IrPt2Cu (space group Cmmm, #65) was studied in r2SCAN, where its R(450 nm) equals 65 %, its R(550 nm) equals 71 %, its R(633 nm) equals 74 % and its R(650 nm) equals 75 %. Within r2SCAN+rVV10, La6InSe5 (space group C2/m, #12) is found to have a R(450 nm) of 21 %, a R(550 nm) of 32 %, a R(633 nm) of 32 % and a R(650 nm) of 34 %. Mg2IrP (space group Amm2, #38) was studied in r2SCAN, where its R(450 nm) equals 50 %, its R(550 nm) equals 48 %, its R(633 nm) equals 54 % and its R(650 nm) equals 56 %. Within r2SCAN, La5Ru2Au (space group I4/mcm, #140) is found to have a R(450 nm) of 56 %, a R(550 nm) of 59 %, a R(633 nm) of 63 % and a R(650 nm) of 63 %. Fe2GaAl (space group I4/mmm) was studied in r2SCAN, where its R(450 nm) equals 46 %, its R(550 nm) equals 44 %, its R(633 nm) equals 50 % and its R(650 nm) equals 51 %. Within r2SCAN, MnPd2Cu (space group I4/mmm, #139) is found to have a R(450 nm) of 65 %, a R(550 nm) of 62 %, a R(633 nm) of 62 % and a R(650 nm) of 61 %. Within r2SCAN, AuZn6Ga2 (space group Immm, #71) is found to have a R(450 nm) of 71 %, a R(550 nm) of 67 %, a R(633 nm) of 75 % and a R(650 nm) of 76 %. Ca2MgPd3Ge4 (space group P-4m2, #115) was studied in r2SCAN, where its R(450 nm) equals 32 %, its R(550 nm) equals 63 %, its R(633 nm) equals 72 % and its R(650 nm) equals 72 %. Within r2SCAN, MgHf2ZrN (space group P4/mmm, #123) is found to have a R(450 nm) of 51 %, a R(550 nm) of 47 %, a R(633 nm) of 51 % and a R(650 nm) of 51 %. Within r2SCAN, Y2Pt3CuAl4 (space group P-4m2) is found to have a R(450 nm) of 51 %, a R(550 nm) of 61 %, a R(633 nm) of 67 % and a R(650 nm) of 68 %. Within r2SCAN, ScMn2B4 (space group Immm, #71) is found to have a R(450 nm) of 49 %, a R(550 nm) of 51 %, a R(633 nm) of 56 % and a R(650 nm) of 57 %. Within r2SCAN, YHfCu2Ga2 (space group P-6m2, #187) is found to have a R(450 nm) of 41 %, a R(550 nm) of 45 %, a R(633 nm) of 50 % and a R(650 nm) of 51 %. NbIr5Al4 (space group P4/mmm) was studied in r2SCAN, where its R(450 nm) equals 43 %, its R(550 nm) equals 46 %, its R(633 nm) equals 53 % and its R(650 nm) equals 53 %. Within r2SCAN, Sc2CoZn (space group Cmcm, #63) is found to have a R(450 nm) of 45 %, a R(550 nm) of 46 %, a R(633 nm) of 41 % and a R(650 nm) of 41 %. In7GaBi4 (space group C2/m) was studied in r2SCAN+rVV10, where its R(450 nm) equals 67 %, its R(550 nm) equals 68 %, its R(633 nm) equals 71 % and its R(650 nm) equals 71 %. Within r2SCAN, CrCo5P (space group P4/mmm, #123) is found to have a R(450 nm) of 63 %, a R(550 nm) of 64 %, a R(633 nm) of 64 % and a R(650 nm) of 63 %.